DFT results

With SevenNet-l3i5+D3(BJ) (machine-learned potential), we obtain for ZnSiO3 (Pnma) a bulk modulus of 268 GPa. In the lab, ZnSiO3 (ilmenite) shows a bulk modulus of 216 GPa (K' assumed 4, static compression XRD). With PET-OMat-S (machine-learned potential), we obtain for Zr2CrMnCo2 (Cmcm) a bulk modulus of 146 GPa.